Simulation summary

Ba<sub>3</sub>Ir(CN)<sub>3</sub> in P6<sub>3</sub>/m, hexagonal, temperature: 300 K by DFT (r2SCAN) → κ<sub>lat</sub> (grain size 100 nm) 1.5 W m⁻¹ K⁻¹, anharmonic phonon linewidth as a percentage of phonon frequency (weighted by heat capacity) 2.0
potassium hydrogen selenite in P-1, triclinic, temperature: 300 K by DFT (r2SCAN) → κ<sub>lat</sub> (grain size 100 nm) 1.0 W m⁻¹ K⁻¹, anharmonic phonon linewidth as a percentage of phonon frequency (weighted by heat capacity) 4.3
ErAG garnet, temperature: 600 K by DFT (r2SCAN) → κ<sub>lat</sub> (grain size 100 nm) 3.0 W m⁻¹ K⁻¹, isochoric heat capacity per unit volume 3.51 MJ/(m³ K), anharmonic phonon linewidth as a percentage of phonon frequency (weighted by heat capacity) 3.0, force from third-order IFCs as % of that from second-order IFCs at classical thermal displacements 18